Crystal, Symmetry, Case, Theory, Result
TiGeSi, F222, "(110) surface, t_film = 8.4 Å", r2SCAN, density of states within about 0.2 eV of the Fermi level 0.509 states/eV per atom
SnSi2, Imma, "(100) surface, 8.1 Å layer with hydrogen surface passivation", PBEsol, surface energy relative to the bulk and H2 molecules 0.146 J/m²